* Ag₂HgSiTe₃Se (Cm, #8): r2SCAN+rVV10 ΔHf -0.14 eV atom⁻¹
* Zr2Si (I4/mcm): DFT (PBEsol) calculated density 6.18 g/cc, E_hull (compound itself excluded from the hull) -39 meV per atom, electronic DOS g(EF) 0.51 per eV per atom [measured: density 5.99 g/cm³]